Simulation summary

methylated a-SiO2 representing SiOCH, with surface densities of 2.8 nm⁻² for Si-CH3 and 1.4 nm⁻² for OH, benzenethiol adsorbed, in-plane cell area 1.45 nm² / transition-state theory on HSE06-D3(BJ)//r2SCAN+rVV10 (remark: not checked against measurements; one patch of a glass that a learned potential made; the slab may have a lower form) / Ea(molecular desorption, 250 °C) in the Arrhenius rate law: 0.86 eV / base-10 logarithm of the rate constant for desorption of the intact molecule in s⁻¹ at 150 °C: 6.7 / base-10 logarithm of the rate constant for desorption of the intact molecule in s⁻¹ at 250 °C: 8.7 / base-10 logarithm of the rate constant for desorption of the intact molecule in s⁻¹ at 350 °C: 10.0 / base-10 logarithm of the rate constant for desorption of the intact molecule in s⁻¹ at 450 °C: 11.0